Computed values

1. low-density amorphous InGaZnO₄ (5.53 g/cm³), In atom (bonded to 4 O; to 5 O without the defect; 3.48 Å from the defect) at interstitial H (charge +1; as a hydroxyl; nearest metals Zn at 2.6 Å, In at 2.7 Å, In at 2.8 Å, Ga at 3.2 Å and Ga at 3.2 Å): r2SCAN (remark: not checked against measurements; a learned potential made the glass; includes a lasting rearrangement of the glass; without the cell's charged background, about 0.2 eV higher per unit of positive charge; with the core hole its sign may differ) initial-state indium 1s core-electron binding energy minus its mean value in the film without defects 1.06 eV, defect-induced initial-state shift in the In 1s binding energy of the same atom 0.28 eV